[GGA-PBE] ZrHf2C3 [P-3m1], W_Zr defect, substituted fraction x = 1/4: density of states within about 0.4 eV of the Fermi energy = 0.200 states/eV per atom
[revPBE+D3(BJ)] rutile GeO2(100) slab, 8.9 Å thick layer (remark: doubtful: it includes the strain energy of another functional's geometry): surface energy σ = 1.3 J m⁻²
[AM05] Ir7Sc4Si6 [Im-3m], neutral N_i defect, 34-atom cell, μi = μi(pure element) (remark: doubtful: it includes the strain energy of another functional's geometry): formation enthalpy = 0.8 eV
[GGA-PBE] MoP(11-20) slab [P-6m2], 8.0 Å thick layer: density of states within about 0.2 eV of the Fermi energy = 0.890 states/eV per atom
[LDA] ferroelectric NbLiO3(11-20) slab, 5.1 Å thick layer: computed lowest direct band-gap energy E_dir = 3.559 eV; vs experimental value: bulk NbLiO3 (R3c): smallest direct gap 4.3 eV (single crystal, 298 K, direct transition)
[r²SCAN] Ru2ThGe2 [I4/mmm]: E_f = -0.7 eV atom⁻¹
[r²SCAN] beta-Si3N4(0001) slab [P6_3/m], 4.3 Å thick layer: EA = 4.3 eV; vs experimental value: Si3N4 (amorphous): electron affinity 2 eV
[r²SCAN] ordered Si0.75Ge0.25O2 [Cmmm]: cell length a = 5.968 Å, unit-cell parameter b = 6.021 Å, cell parameter along the c axis = 5.454 Å